First-principles data

harmonic transition-state theory on optB88-vdW//rev-vdW-DF2 run on decomposition of surface-bound RuO(CH2CHCHCH2) to surface-bound Ru(CH2CHCHCH2) and oxygen adatom on Ru(10-15) (remark: the same calculation in rev-vdW-DF2 missed its lab check on barriers; a bond is so stretched that an adsorbate may be little more than its pieces) finished: log10(kf/s⁻¹) at 200 °C = 10.1, log10(kf/s⁻¹) at 300 °C = 10.5, log10(kf/s⁻¹) at 400 °C = 10.8
harmonic transition-state theory on RPBE//rev-vdW-DF2 run on cyclo[C(CCH2)CHCH(O)CHCHCH]_ad + O_ad → cyclo[C(CCH)CHCH(O)CHCHCH]_ad + OH_ad on the (111) surface of Mo finished: base-10 logarithm of the per-site forward rate constant in s⁻¹ at 200 °C and unit coverages = 4.6, base-10 logarithm of the per-site forward rate constant in s⁻¹ at 300 °C and unit coverages = 6.1, base-10 logarithm of the per-site forward rate constant in s⁻¹ at 400 °C and unit coverages = 7.2, log10 of the reverse rate coefficient in s⁻¹ per surface site at 300 °C, for unit coverages of the reacting species = 6.7
harmonic transition-state theory on optB88-vdW//rev-vdW-DF2 run on the reaction CH2F2* → CHF2* + H* on Rh(111) (remark: the same calculation in rev-vdW-DF2 missed its lab check on barriers) finished: log10(kf/s⁻¹) at 200 °C = 5.2, log10(kf/s⁻¹) at 300 °C = 6.4, log10(kf/s⁻¹) at 400 °C = 7.2, log10 of the reverse rate coefficient in s⁻¹ per surface site at 300 °C, for unit coverages of the reacting species = 4.9, log10 of the reaction probability per gas-surface collision at 300 °C = -6.1